SiO₂(101) (α-cristobalite, 4.9 single silanols/nm²), band of the bend of OH bonded to Hf and Si (one mode per cell) at the reacting site after the step O-HfCl3* + Me2NNH2 → O-HfCl2(NHNMe2)* + HCl (earlier: HfCl4 binds at O-H and loses Cl as HCl), simulation cell of 1.6 nm² by rev-vdW-DF2 (remark: not checked against measurements; the product may have lower forms) → infrared intensity I_⊥ (per cell, field perpendicular to the surface plane) 15 km/mol
β-Si₃N₄(0001) with NH₂ and NH coverages of 6.0 and 6.0 nm⁻², band of the twist of NH2 bonded to two Si (mixed with the Mo-N stretch of N bonded to Mo and Si; Si-N stretch of N bonded to Mo and Si; one mode per cell) at the reacting site after the step N-MoF5* + N2H4 → N-MoF4(NHNH2)* + HF (earlier: MoF6 binds at N-H and loses F as HF; one surface proton had also moved), simulation cell of 1.5 nm² by DFT (PBEsol) (remark: not checked against measurements; the product may have lower forms) → infrared intensity I_⊥ (per cell, field perpendicular to the surface plane) 27 km/mol
(2×1)-reconstructed Si(100) surface with each dimer capped by one OH and one H and all OH on the same side of the row, band of the Si-O stretch of O bonded to Hf and Si (mixed with the antisymmetric Hf-O stretch of O bonded to Hf and Si; the lower in wavenumber of 2 such; one mode per cell) at the reacting site after the step O-H* + O-HfCl3* → (O)2HfCl2* + HCl (earlier: HfCl4 binds at O-H and loses Cl as HCl), simulation cell of 1.2 nm² by DFT (PBEsol) (remark: not checked against measurements; the product may have lower forms) → infrared intensity I_⊥ (per cell, field perpendicular to the surface plane) 0.5 km/mol
hydroxylated monoclinic HfO₂(1̄11) with terminal and bridging OH densities of 2.3 and 2.3 nm⁻² respectively, band of the Hf-O stretch of OH bonded to Hf (3 modes per cell), simulation cell of 1.3 nm² by DFT (PBEsol) (remark: not checked against measurements) → infrared intensity I_⊥ (per cell, field perpendicular to the surface plane) 57 km/mol
amorphous InGaZnO4 with 6.9 OH per nm², band of the bend of OH bonded to Ga and In (mixed with the Si-O stretch of O bonded to Ga and Si; one mode per cell) at the reacting site after the step O-H* + O-SiH3* → (O)2SiH2* + H2 (earlier: SiH3(NiPr2) binds at O-H and loses NiPr2 as HNiPr2), 1.2 nm² cell by rev-vdW-DF2 (remark: not checked against measurements; one small patch, and a learned potential made the glass; the product may have lower forms) → infrared intensity I_⊥ (per cell, field perpendicular to the surface plane) 0.0 km/mol
clean (110) surface of molybdenum, band of the symmetric C-H stretch of CH3 bonded to Pt (one mode per cell) at the reacting site after the step Pt(MeCp)Me3 → Pt(MeCp)Me2* + Me*, simulation cell of 1.1 nm² by rev-vdW-DF2 (remark: not checked against measurements; other bonds also changed, which the equation doesn't show; the product may have lower forms) → infrared intensity I_⊥ (per cell, field perpendicular to the surface plane) 21 km/mol
clean (111) surface of iridium, band of the C-H stretch of CH3 bonded to C (the higher in wavenumber of 2 such; one mode per cell) at the reacting site after the step Pt(MeCp)Me3 → Pt(MeCp)Me2* + Me*, simulation cell of 1.0 nm² by r2SCAN+rVV10 (remark: not checked against measurements; other bonds also changed, which the equation doesn't show; the product may have lower forms) → infrared intensity I_⊥ (per cell, field perpendicular to the surface plane) 4.0 km/mol
clean (110) surface of copper, band of the umbrella of CH3 bonded to N (mixed with the antisymmetric deformation of CH3 bonded to Si; 2 modes per cell) at the reacting site after the step SiMe3(NMe2) → SiMe3* + NMe2*, simulation cell of 1.1 nm² by r2SCAN+rVV10 (remark: not checked against measurements; the product may have lower forms) → infrared intensity I_⊥ (per cell, field perpendicular to the surface plane) 0.5 km/mol